We ran DFT (r2SCAN) on a single scandium impurity atom in TaNbW (Fmm2) and found that its heat of solution of Sc is 0.85 eV, its heat of solution of Sc at saturation is 0.85 eV and its change of volume by one atom of Sc is 5.4 Å³.

We ran DFT (r2SCAN) on a single scandium impurity atom in Ti2GeSi3 (Pmmn) and found that its heat of solution of Sc is -1.60 eV, its heat of solution of Sc at saturation is 0.19 eV and its change of volume by one atom of Sc is 5.6 Å³.

When a single scandium impurity atom in Ta4AlC3 (P63/mmc) is calculated with DFT (r2SCAN), the heat of solution of Sc is -2.42 eV, the heat of solution of Sc at saturation is -0.29 eV and the change of volume by one atom of Sc is -0.1 Å³.

We ran DFT (r2SCAN) on a single scandium impurity atom in Zr3N (R-3c) and found that its heat of solution of Sc is 0.14 eV, its heat of solution of Sc at saturation is 0.41 eV and its change of volume by one atom of Sc is -0.3 Å³.